Calculated properties

At the DFT-r2SCAN level, Ba2Pd4Sn3As (P-4m2, #115) shows an unscreened plasma energy of the conduction electrons of 3.78 eV, a minimum unscreened plasma energy over polarizations of 2.27 eV, a lowest plasmon energy of 11.26 eV, a plasmonic quality factor −ε1/ε2 at 633 nm of 0.83, an absorptance averaged over the solar spectrum in the opaque limit of 39 % and a VLT (10 nm film) of 46 %.

According to DFT-r2SCAN, MoCr2Ga (P4_2/mmc, #131) has an unscreened plasma energy of the conduction electrons of 3.46 eV, a lowest plasmon energy of 20.09 eV, an absorptance averaged over the solar spectrum in the opaque limit of 42 %, a VLT (10 nm film) of 20 % and a mean imaginary dielectric constant ε₂ due to interband transitions at wavelengths of 800 to 2500 nm of 43.

At the DFT-r2SCAN level, ordered Mg2PdIn0.5Al0.5 (P-6m2, #187) shows an unscreened plasma energy of the conduction electrons of 6.14 eV, a minimum unscreened plasma energy over polarizations of 4.44 eV, a lowest plasmon energy of 13.33 eV, a plasmonic quality factor −ε1/ε2 at 633 nm of 0.35, an absorptance averaged over the solar spectrum in the opaque limit of 35 % and a VLT (10 nm film) of 28 %.

According to DFT-r2SCAN, YRhPt (Imma, #74) has an unscreened plasma energy of the conduction electrons of 4.20 eV, a minimum unscreened plasma energy over polarizations of 3.98 eV, a plasmonic quality factor −ε1/ε2 at 633 nm of 0.08, an absorptance averaged over the solar spectrum in the opaque limit of 37 %, a VLT (10 nm film) of 16 % and a spectral width of the indefinite-permittivity range of 0.00 eV.

According to r2SCAN+rVV10, CaLa2Bi3 (Immm, #71) has an unscreened plasma energy of the conduction electrons of 2.70 eV, a minimum unscreened plasma energy over polarizations of 2.30 eV, a lowest plasmon energy of 12.32 eV, an absorptance averaged over the solar spectrum in the opaque limit of 62 %, a VLT (10 nm film) of 47 % and a spectral width of the indefinite-permittivity range of 0.00 eV.

According to DFT-r2SCAN, YSc3Pt4 (P4/mmm, #123) has an unscreened plasma energy of the conduction electrons of 6.85 eV, a lowest plasmon energy of 11.99 eV, a plasmonic quality factor −ε1/ε2 at 633 nm of 0.72, an absorptance averaged over the solar spectrum in the opaque limit of 36 %, a VLT (10 nm film) of 50 % and a spectral width of the indefinite-permittivity range of 0.00 eV.

According to DFT-r2SCAN, Mg2PtSn2 (P-1) has an unscreened plasma energy of the conduction electrons of 4.49 eV, a minimum unscreened plasma energy over polarizations of 3.46 eV, a lowest plasmon energy of 14.05 eV, an absorptance averaged over the solar spectrum in the opaque limit of 42 %, a VLT (10 nm film) of 23 % and a spectral width of the indefinite-permittivity range of 0.00 eV.

According to DFT-r2SCAN, NbPd4Zn5 (P4/mmm) has an unscreened plasma energy of the conduction electrons of 5.23 eV, a minimum unscreened plasma energy over polarizations of 5.04 eV, a lowest plasmon energy of 12.68 eV, a plasmonic quality factor −ε1/ε2 at 633 nm of 0.50, an absorptance averaged over the solar spectrum in the opaque limit of 35 % and a VLT (10 nm film) of 31 %.

At the DFT-r2SCAN level, Pd5Cu4Al (P4/mmm) shows an unscreened plasma energy of the conduction electrons of 5.12 eV, a minimum unscreened plasma energy over polarizations of 4.99 eV, a plasmonic quality factor −ε1/ε2 at 633 nm of 0.58, an absorptance averaged over the solar spectrum in the opaque limit of 35 %, a VLT (10 nm film) of 28 % and a spectral width of the indefinite-permittivity range of 0.00 eV.

At the DFT-r2SCAN level, Y2Ir3ZnSi4 (P-4m2, #115) shows an unscreened plasma energy of the conduction electrons of 4.31 eV, a minimum unscreened plasma energy over polarizations of 2.73 eV, a lowest plasmon energy of 18.59 eV, a plasmonic quality factor −ε1/ε2 at 633 nm of 0.45, an absorptance averaged over the solar spectrum in the opaque limit of 40 % and a VLT (10 nm film) of 36 %.

At the DFT-r2SCAN level, Sc3Ru2Si3 (Cmcm, #63) shows an unscreened plasma energy of the conduction electrons of 2.26 eV, a minimum unscreened plasma energy over polarizations of 1.61 eV, a lowest plasmon energy of 18.49 eV, an absorptance averaged over the solar spectrum in the opaque limit of 50 %, a VLT (10 nm film) of 29 % and a spectral width of the indefinite-permittivity range of 0.00 eV.

At the DFT-r2SCAN level, Y4Rh3Au (P4/mmm) shows an unscreened plasma energy of the conduction electrons of 4.86 eV, a lowest plasmon energy of 11.39 eV, a plasmonic quality factor −ε1/ε2 at 633 nm of 0.74, an absorptance averaged over the solar spectrum in the opaque limit of 39 %, a VLT (10 nm film) of 51 % and a spectral width of the indefinite-permittivity range of 0.00 eV.

According to DFT-r2SCAN, CaPt2Ge (Cmcm) has an unscreened plasma energy of the conduction electrons of 4.55 eV, a minimum unscreened plasma energy over polarizations of 2.71 eV, a lowest plasmon energy of 13.40 eV, a plasmonic quality factor −ε1/ε2 at 633 nm of 0.15, an absorptance averaged over the solar spectrum in the opaque limit of 43 % and a VLT (10 nm film) of 27 %.

According to DFT-r2SCAN, BaZn2Ga3 (P6/mmm, #191) has an unscreened plasma energy of the conduction electrons of 6.76 eV, a minimum unscreened plasma energy over polarizations of 6.55 eV, a lowest plasmon energy of 11.98 eV, a plasmonic quality factor −ε1/ε2 at 633 nm of 0.49, an absorptance averaged over the solar spectrum in the opaque limit of 28 % and a VLT (10 nm film) of 17 %.

At the DFT-r2SCAN level, Ca3ZrTa3N8 (R-3m, #166) shows an unscreened plasma energy of the conduction electrons of 3.13 eV, a minimum unscreened plasma energy over polarizations of 2.89 eV, a lowest plasmon energy of 14.03 eV, an absorptance averaged over the solar spectrum in the opaque limit of 69 %, a VLT (10 nm film) of 76 % and a spectral width of the indefinite-permittivity range of 0.00 eV.

According to DFT-r2SCAN, ScMg2Zr (P4/mmm) has an unscreened plasma energy of the conduction electrons of 3.21 eV, a lowest plasmon energy of 12.89 eV, a plasmonic quality factor −ε1/ε2 at 633 nm of 0.10, an absorptance averaged over the solar spectrum in the opaque limit of 41 %, a VLT (10 nm film) of 20 % and a spectral width of the indefinite-permittivity range of 0.00 eV.